* gas-phase dissociation ReO(NMe2) → Re(NMe2) + O: PBE0-D3(BJ)//ωB97X-D3(BJ) (remark: not checked against measurements) dissociation energy at 0 K 6.88 eV
* reaction RuH2(CO)4(g) → RuH2(CO)3(g) + CO(g): ωB97M-V//ωB97X-D3(BJ) (remark: not checked against measurements) dissociation energy at 0 K 1.51 eV